According to r2SCAN+rVV10 with PBEsol's Born charges and ε∞, perovskite SrTiO3 with 1 Na for Sr and 1 Nb for Ti in 8 formula units (one quasi-random cell, stress-free, space group Cm, pseudocubic axes a ≤ b ≤ c, single domain at 0 K and fixed strain) (remark: this method missed its lab check; seems to include a switch that may be irreversible; the cell is polar, so this may be a frozen ferroelectric's response; its force constants are noisier than usual; omits the quantum motion that keeps real SrTiO3 non-polar) has an induced dipole moment per unit volume at 1 MV/cm along +c or −c, whichever is dielectrically softer of 31.28 μC cm⁻² and a stored energy density at 1 MV/cm along c (softer field polarity) of 8.61 J/cm³.